Relaxed structures from a DFT study of these cases:
- (benzene)(1,3-cyclohexadiene)ruthenium adsorbed on hydroxylated monoclinic ZrO2(-111), with 4.5 bridging OH per nm²
- the reaction O-H* + Ru(C6H6)(chd) → O-Ru(C6H6)(chd·H)* (Ru(C6H6)(chd) = (benzene)(1,3-cyclohexadiene)ruthenium) on hydroxylated monoclinic ZrO2(-111), with 4.5 bridging OH per nm²
- the reaction Ru(C6H6)(chd) → Ru(C6H6)* + chd (Ru(C6H6)(chd) = (benzene)(1,3-cyclohexadiene)ruthenium) on hydroxylated monoclinic ZrO2(-111), with 4.5 bridging OH per nm²
- the reaction O-H* + Ru(C6H6)(chd) → O-Ru(chd)(C6H6·H)* (Ru(C6H6)(chd) = (benzene)(1,3-cyclohexadiene)ruthenium) on hydroxylated monoclinic ZrO2(-111), with 4.5 bridging OH per nm²

They can include metastable forms and reference structures, such as a clean host or a free molecule. Learned potentials proposed many of the starting structures, and made any amorphous part.

A slab (C6H18O78RuZr36), relaxed in r2SCAN+rVV10 with the first 45 atoms held:
139
Lattice="11.9703 0 0 -4.9808 11.1149 0 0 0 32.5" pbc="T T F"
H 0.136 2.003 6.001
H 6.455 5.707 6.001
H 0.808 9.414 6
H 7.439 2.71 6.131
H 1.79 6.416 6.131
H -3.862 10.115 6.135
O -0.314 2.757 6.399
O 6.005 6.461 6.4
O 0.357 10.167 6.4
O 7.946 3.331 6.665
O 2.297 7.037 6.664
O -3.355 10.739 6.665
O 10.665 0.424 7.316
O 5.014 4.129 7.315
O -0.636 7.834 7.316
O 4.15 0.677 7.63
O 8.146 0.699 7.563
Zr 9.684 2.355 7.648
O -1.501 4.382 7.631
O 2.496 4.404 7.561
Zr 4.033 6.059 7.648
O -3.154 8.109 7.562
O 4.819 8.087 7.63
Zr -1.617 9.764 7.648
Zr 3.741 2.632 8.046
Zr -1.91 6.337 8.046
Zr 4.411 10.042 8.046
Zr 6.226 0.108 8.101
Zr 0.575 3.813 8.1
Zr 6.894 7.518 8.101
O 1.75 2.014 8.175
O 8.07 5.719 8.178
O 2.42 9.424 8.178
Zr 0.501 0.4 8.405
Zr 6.821 4.106 8.405
Zr 1.17 7.811 8.405
O 5.89 2.14 8.743
O 0.24 5.845 8.743
O 6.559 9.55 8.743
O -0.659 2.231 9.026
O 5.661 5.936 9.027
O 0.01 9.641 9.027
O 8.57 3.07 9.241
O 2.919 6.775 9.241
O -2.731 10.48 9.24
O 3.797 3.03 9.982
O -1.848 6.723 9.989
O 4.473 10.437 9.99
O 6.682 0.19 10.313
O 1.037 3.903 10.313
O 7.355 7.608 10.319
O 0.243 0.315 10.541
O 6.562 4.024 10.546
O 0.915 7.728 10.548
Zr -0.087 5.734 10.845
Zr 5.554 2.035 10.856
Zr 6.223 9.444 10.855
O 4.24 0.459 10.999
O -1.406 4.169 11.005
O 4.912 7.88 10.999
Zr -0.275 2.339 11.136
Zr 6.04 6.046 11.172
Zr 0.391 9.754 11.164
Zr 8.614 3.549 11.267
Zr 2.97 7.271 11.259
Zr -2.678 10.96 11.255
O 9.759 1.732 11.439
O 4.098 5.441 11.434
O -1.56 9.132 11.42
Zr 8.426 0.168 11.585
Zr 2.789 3.865 11.59
Zr -2.876 7.569 11.584
O 1.78 1.873 11.875
O 8.112 5.58 11.874
O 2.453 9.302 11.884
O 7.304 1.983 12.083
O 1.658 5.706 12.112
O -4.005 9.4 12.116
O 4.504 2.856 12.439
O -1.11 6.576 12.45
O 5.218 10.308 12.466
O -0.188 2.889 13.16
O 6.115 6.603 13.183
O 0.44 10.251 13.183
O 9.011 3.65 13.425
O 3.354 7.392 13.392
O -2.319 11.048 13.39
O 8.136 0.088 13.703
O 2.454 3.772 13.71
O -3.198 7.456 13.698
Zr 1.558 1.771 14.005
O 6.545 3.913 14.027
Zr 7.85 5.475 13.998
Zr 2.198 9.214 14.025
O 0.249 0.21 14.246
O 0.938 7.605 14.246
Zr 2.137 5.823 14.319
Zr -3.559 9.491 14.324
Zr 7.738 2.11 14.354
Zr 4.583 3.3 14.41
Zr -1.05 6.964 14.386
Zr 5.249 10.738 14.409
O 5.771 1.471 14.735
Zr -1.253 3.561 14.701
O 4.196 5.275 14.791
Zr 4.983 7.283 14.77
O -1.472 8.918 14.824
Zr -0.699 10.927 14.779
O 0.219 5.214 14.871
O 6.505 8.935 14.892
O 9.823 1.626 14.954
O 3.3 1.742 15.091
O -2.311 5.427 15.117
O 4.005 9.204 15.107
O 0.442 2.585 15.747
O 1.087 9.997 15.724
O 6.726 6.234 15.757
O 2.999 6.885 16.033
O -2.705 10.542 16.036
H 0.956 3.261 16.202
O 8.028 3.256 16.159
H 1.576 10.714 16.18
H 7.666 4.144 16.288
H 7.252 6.844 16.285
H 1.797 0.179 16.403
H 2.541 7.64 16.421
Ru 6.309 2.098 16.74
H 3.394 2.316 17.483
H 4.278 0.016 17.627
C 4.916 0.844 17.927
C 4.394 2.169 17.87
C 5.162 3.269 18.317
H 4.765 4.276 18.3
C 6.231 0.586 18.397
H 1.616 10.685 18.483
C 6.494 3.012 18.717
C 7.032 1.692 18.768
H 7.152 3.844 18.939
H 8.063 1.552 19.063

A slab (C6H18O78RuZr36), relaxed in r2SCAN+rVV10 with the first 45 atoms held:
139
Lattice="11.9703 0 0 -4.9808 11.1149 0 0 0 32.5" pbc="T T F"
H 0.136 2.003 6.001
H 6.455 5.707 6.001
H 0.808 9.414 6
H 7.439 2.71 6.131
H 1.79 6.416 6.131
H -3.862 10.115 6.135
O -0.314 2.757 6.399
O 6.005 6.461 6.4
O 0.357 10.167 6.4
O 7.946 3.331 6.665
O 2.297 7.037 6.664
O -3.355 10.739 6.665
O 10.665 0.424 7.316
O 5.014 4.129 7.315
O -0.636 7.834 7.316
O 4.15 0.677 7.63
O 8.146 0.699 7.563
Zr 9.684 2.355 7.648
O -1.501 4.382 7.631
O 2.496 4.404 7.561
Zr 4.033 6.059 7.648
O -3.154 8.109 7.562
O 4.819 8.087 7.63
Zr -1.617 9.764 7.648
Zr 3.741 2.632 8.046
Zr -1.91 6.337 8.046
Zr 4.411 10.042 8.046
Zr 6.226 0.108 8.101
Zr 0.575 3.813 8.1
Zr 6.894 7.518 8.101
O 1.75 2.014 8.175
O 8.07 5.719 8.178
O 2.42 9.424 8.178
Zr 0.501 0.4 8.405
Zr 6.821 4.106 8.405
Zr 1.17 7.811 8.405
O 5.89 2.14 8.743
O 0.24 5.845 8.743
O 6.559 9.55 8.743
O -0.659 2.231 9.026
O 5.661 5.936 9.027
O 0.01 9.641 9.027
O 8.57 3.07 9.241
O 2.919 6.775 9.241
O -2.731 10.48 9.24
O 3.802 3.046 9.973
O -1.852 6.725 9.996
O 4.478 10.437 9.99
O 6.682 0.191 10.308
O 1.037 3.908 10.309
O 7.358 7.604 10.327
O 0.239 0.306 10.541
O 6.567 4.03 10.545
O 0.918 7.735 10.546
Zr -0.089 5.741 10.845
Zr 5.549 2.037 10.851
Zr 6.228 9.438 10.861
O 4.236 0.452 10.979
O -1.405 4.177 10.991
O 4.913 7.882 11
Zr -0.273 2.334 11.116
Zr 6.052 6.042 11.203
Zr 0.384 9.755 11.161
Zr 8.613 3.581 11.269
Zr 2.974 7.278 11.258
Zr -2.677 10.949 11.252
O 9.762 1.742 11.449
O -1.558 9.125 11.435
O 4.103 5.444 11.459
Zr 8.431 0.173 11.568
Zr 2.787 3.867 11.58
Zr -2.887 7.548 11.614
O 1.782 1.867 11.855
O 8.112 5.589 11.914
O 2.448 9.317 11.891
O 7.312 1.984 12.067
O 1.661 5.721 12.109
O -4.007 9.39 12.13
O 4.462 2.809 12.413
O -1.102 6.578 12.465
O 5.214 10.317 12.47
O -0.158 2.902 13.124
O 6.137 6.658 13.195
O 0.448 10.291 13.187
O 9.034 3.667 13.406
O 3.35 7.428 13.391
O -2.332 11.047 13.386
O 8.148 0.132 13.698
O 2.453 3.781 13.701
O -3.196 7.446 13.743
O 6.504 3.926 13.813
Zr 1.578 1.774 13.985
Zr 2.192 9.241 14.028
Zr 7.821 5.453 14.117
O 0.238 0.243 14.256
Zr 7.745 2.149 14.27
Zr 2.158 5.846 14.307
O 0.944 7.639 14.271
Zr -3.568 9.493 14.335
Zr 4.584 3.33 14.378
Zr -1.047 6.982 14.398
Zr 5.243 10.774 14.407
Zr -1.199 3.594 14.644
O 5.803 1.53 14.758
O 4.19 5.299 14.769
Zr 4.989 7.335 14.76
O -1.465 8.945 14.819
Zr -0.707 10.946 14.768
O 0.25 5.231 14.859
O 6.476 8.979 14.853
O 9.77 1.708 15.021
O 3.314 1.743 15.07
O -2.254 5.415 15.129
O 3.986 9.262 15.118
O 0.458 2.608 15.727
O 1.076 10.064 15.749
O 6.619 6.266 15.769
O 7.801 3.668 15.878
O 3.019 6.908 16.033
O -2.707 10.564 16.031
H 0.975 3.302 16.151
H 1.57 10.777 16.186
H 6.342 5.487 16.276
H 1.791 0.201 16.394
H 2.558 7.657 16.428
H 8.482 3.712 16.557
Ru 6.214 2.439 16.678
H 3.348 2.668 17.48
H 4.24 0.365 17.582
C 4.359 2.513 17.836
C 4.879 1.19 17.889
H 4.783 4.617 18.239
C 5.165 3.604 18.252
C 6.197 0.919 18.355
H 1.569 11.012 18.437
C 7.01 2.005 18.739
C 6.494 3.33 18.665
H 7.152 4.162 18.892
H 8.029 1.842 19.068

A slab (C12H26O78RuZr36), relaxed in r2SCAN+rVV10 with the first 45 atoms held:
153
Lattice="11.9703 0 0 -4.9808 11.1149 0 0 0 32.5" pbc="T T F"
H 0.136 2.003 6.001
H 6.455 5.707 6.001
H 0.808 9.414 6
H 7.439 2.71 6.131
H 1.79 6.416 6.131
H -3.862 10.115 6.135
O -0.314 2.757 6.399
O 6.005 6.461 6.4
O 0.357 10.167 6.4
O 7.946 3.331 6.665
O 2.297 7.037 6.664
O -3.355 10.739 6.665
O 10.665 0.424 7.316
O 5.014 4.129 7.315
O -0.636 7.834 7.316
O 4.15 0.677 7.63
O 8.146 0.699 7.563
Zr 9.684 2.355 7.648
O -1.501 4.382 7.631
O 2.496 4.404 7.561
Zr 4.033 6.059 7.648
O -3.154 8.109 7.562
O 4.819 8.087 7.63
Zr -1.617 9.764 7.648
Zr 3.741 2.632 8.046
Zr -1.91 6.337 8.046
Zr 4.411 10.042 8.046
Zr 6.226 0.108 8.101
Zr 0.575 3.813 8.1
Zr 6.894 7.518 8.101
O 1.75 2.014 8.175
O 8.07 5.719 8.178
O 2.42 9.424 8.178
Zr 0.501 0.4 8.405
Zr 6.821 4.106 8.405
Zr 1.17 7.811 8.405
O 5.89 2.14 8.743
O 0.24 5.845 8.743
O 6.559 9.55 8.743
O -0.659 2.231 9.026
O 5.661 5.936 9.027
O 0.01 9.641 9.027
O 8.57 3.07 9.241
O 2.919 6.775 9.241
O -2.731 10.48 9.24
O 3.796 3.012 9.99
O -1.851 6.723 9.986
O 4.468 10.427 9.986
O 6.684 0.197 10.317
O 1.037 3.9 10.315
O 7.354 7.604 10.315
O 0.241 0.315 10.546
O 6.563 4.021 10.546
O 0.91 7.724 10.545
Zr 5.561 2.032 10.842
Zr -0.088 5.735 10.843
Zr 6.232 9.438 10.841
O 4.243 0.466 11.009
O -1.405 4.17 11
O 4.916 7.871 11.006
Zr -0.279 2.34 11.164
Zr 6.035 6.044 11.172
Zr 0.383 9.75 11.167
Zr 8.623 3.56 11.265
Zr 2.969 7.26 11.26
Zr -2.685 10.979 11.274
O 9.747 1.725 11.431
O 4.092 5.428 11.425
O -1.56 9.14 11.428
Zr 8.423 0.159 11.58
Zr 2.769 3.857 11.591
Zr -2.875 7.571 11.579
O 1.764 1.882 11.899
O 8.097 5.582 11.885
O 2.445 9.284 11.88
O 7.303 1.998 12.111
O 1.651 5.7 12.111
O -3.999 9.402 12.109
O 4.544 2.881 12.442
O -1.114 6.585 12.436
O 5.198 10.275 12.435
O -0.22 2.881 13.184
O 6.098 6.546 13.199
O 0.446 10.255 13.191
O 8.997 3.668 13.401
O 3.351 7.368 13.395
O -2.303 11.074 13.404
O 8.089 0.048 13.683
O 2.457 3.767 13.695
O -3.201 7.463 13.688
Zr 7.86 5.486 14.025
Zr 2.202 9.195 14.018
Zr 1.482 1.815 14.081
O 0.264 0.159 14.207
O 0.94 7.604 14.245
Zr 7.774 2.092 14.315
O 6.594 3.89 14.27
Zr 2.118 5.801 14.324
Zr -3.529 9.497 14.316
Zr 4.604 3.264 14.377
Zr -1.049 6.97 14.372
Zr 5.271 10.669 14.366
O 9.824 1.51 14.778
Zr -1.307 3.537 14.792
O 4.197 5.225 14.815
Zr 4.975 7.243 14.789
O -1.459 8.931 14.81
Zr -0.68 10.956 14.772
O 5.848 1.498 14.877
O 0.196 5.233 14.858
O 6.526 8.906 14.894
O 3.328 1.771 15.126
O -2.32 5.474 15.13
O 4.002 9.175 15.116
O 0.348 2.547 15.711
O 6.724 6.276 15.773
O 1.071 9.984 15.767
O 2.994 6.858 16.034
O -2.654 10.555 16.046
O 8.653 3.129 16.051
H 7.236 6.946 16.24
H 1.583 10.658 16.227
H 1.887 0.212 16.427
H 2.165 3.865 16.386
H 8.196 3.9 16.41
H 2.544 7.623 16.412
H 6.68 10.718 16.888
H 9.455 0.764 17.103
C 2.035 3.735 17.451
H 3.257 1.969 17.589
C 11.467 0.304 17.698
Ru 0.552 2.246 17.719
H 0.478 5.186 17.673
C 10.019 0.609 18.025
C 2.628 2.646 18.163
C 1.111 4.474 18.193
H 9.475 2.682 18.293
H 4.601 10.855 18.533
C 0.474 0.358 18.719
H -3.619 10.85 18.704
C 9.903 1.872 18.893
C -0.732 2.309 19.437
H 4.115 3.236 19.546
C 3.066 2.897 19.582
C 1.314 4.632 19.629
C 0.325 1.401 19.682
H 9.214 1.719 19.734
H -0.741 3.213 20.035
H 3.107 1.966 20.158
H 0.713 5.369 20.15
C 2.251 3.933 20.285
H 1.058 1.573 20.456
H 2.444 4.114 21.337

A slab (C12H26O78RuZr36), relaxed in r2SCAN+rVV10 with the first 45 atoms held:
153
Lattice="11.9703 0 0 -4.9808 11.1149 0 0 0 32.5" pbc="T T F"
H 0.136 2.003 6.001
H 6.455 5.707 6.001
H 0.808 9.414 6
H 7.439 2.711 6.131
H 1.79 6.416 6.131
H -3.862 10.115 6.135
O -0.314 2.757 6.399
O 6.005 6.461 6.4
O 0.357 10.167 6.4
O 7.946 3.331 6.665
O 2.297 7.037 6.664
O -3.355 10.739 6.665
O 10.665 0.424 7.316
O 5.014 4.129 7.315
O -0.636 7.834 7.316
O 4.149 0.677 7.63
O 8.146 0.699 7.563
Zr 9.684 2.355 7.648
O -1.501 4.382 7.631
O 2.496 4.404 7.561
Zr 4.033 6.059 7.648
O -3.155 8.109 7.562
O 4.819 8.087 7.63
Zr -1.617 9.764 7.648
Zr 3.741 2.632 8.046
Zr -1.91 6.337 8.046
Zr 4.411 10.042 8.046
Zr 6.226 0.108 8.101
Zr 0.575 3.813 8.1
Zr 6.894 7.518 8.101
O 1.751 2.014 8.175
O 8.07 5.719 8.178
O 2.42 9.424 8.178
Zr 0.501 0.4 8.405
Zr 6.821 4.106 8.405
Zr 1.17 7.811 8.405
O 5.89 2.14 8.743
O 0.24 5.845 8.743
O 6.559 9.55 8.743
O -0.659 2.231 9.026
O 5.661 5.936 9.027
O 0.01 9.641 9.027
O 8.57 3.07 9.241
O 2.919 6.775 9.241
O -2.731 10.48 9.241
O 3.786 2.987 9.995
O -1.85 6.719 9.99
O 4.463 10.423 9.977
O 6.669 0.198 10.314
O 1.039 3.886 10.33
O 7.352 7.593 10.307
O 0.25 0.32 10.542
O 6.565 4.023 10.544
O 0.909 7.722 10.547
Zr 5.557 2.031 10.844
Zr 6.23 9.437 10.835
Zr -0.088 5.737 10.857
O -1.397 4.175 11.026
O 4.918 7.875 11.033
O 4.246 0.458 11.079
Zr -0.277 2.332 11.173
Zr 6.038 6.039 11.165
Zr 0.393 9.747 11.179
Zr 8.622 3.563 11.256
Zr 2.968 7.253 11.253
Zr -2.685 10.943 11.287
O 9.738 1.742 11.395
O 4.081 5.423 11.393
O -1.557 9.135 11.433
Zr 8.425 0.176 11.563
Zr 2.775 3.856 11.599
Zr -2.873 7.568 11.578
O 1.786 1.832 11.932
O 8.111 5.588 11.89
O 2.459 9.287 11.856
O 7.3 2.003 12.102
O 1.654 5.693 12.117
O -4.013 9.396 12.081
O 4.558 2.915 12.439
O 5.231 10.367 12.399
O -1.095 6.616 12.452
O -0.231 2.794 13.199
O 6.079 6.457 13.184
O 0.437 10.174 13.224
O 8.981 3.646 13.388
O 3.338 7.353 13.387
O -2.368 10.982 13.54
O 8.101 0.045 13.653
O 2.432 3.735 13.697
O -3.151 7.488 13.695
Zr 7.824 5.478 14.022
Zr 2.215 9.173 13.997
Zr 1.505 1.757 14.066
Zr 7.792 2.089 14.321
O 6.597 3.887 14.328
Zr 2.098 5.77 14.335
O 0.931 7.576 14.268
Zr 5.228 10.655 14.346
Zr 4.593 3.257 14.38
Zr -1.05 6.971 14.407
Zr -3.619 9.431 14.371
O 0.262 0.149 14.505
O 6.365 8.836 14.556
O 5.857 1.502 14.805
O 9.826 1.509 14.8
Zr -1.353 3.556 14.781
O 0.153 5.193 14.777
O 4.178 5.204 14.796
Zr 4.949 7.24 14.765
Zr -0.576 10.983 14.858
O 3.325 1.728 15.08
O -2.333 5.464 15.069
O -1.473 8.989 15.107
O 3.969 9.187 15.145
O 1.218 9.989 15.696
O 0.369 2.619 15.773
O 6.746 6.369 15.751
O 8.694 3.149 16.036
O 2.994 6.844 16.021
H 7.268 7.066 16.175
H 0.14 1.893 16.363
H 8.254 3.905 16.443
H 2.548 7.614 16.392
O -3.652 9.258 16.429
H 1.699 10.387 16.423
H 0 7.581 16.567
H -2.552 7.067 16.787
H 4.906 0.95 16.876
H 7.587 9.519 16.992
Ru -1.577 9.46 17.317
H 2.771 2.038 17.415
C 4.189 0.406 17.507
C -0.516 7.525 17.527
C -1.927 7.26 17.65
H 1.208 0.439 18.078
C 3.172 1.342 18.151
H 0.906 10.345 18.41
C -0.158 10.559 18.376
H 1.411 7.227 18.489
C 0.336 7.174 18.621
C 2.053 0.51 18.777
H 3.67 1.94 18.925
C -2.424 6.813 18.901
H 8.484 6.607 18.993
C -2.434 10.231 19.089
C -1.06 9.937 19.292
H -3.141 9.58 19.601
H 1.656 0.985 19.683
C -0.189 6.744 19.808
H -0.733 9.142 19.947
C -1.59 6.593 19.967
H 0.473 6.486 20.628
H -1.991 6.248 20.913
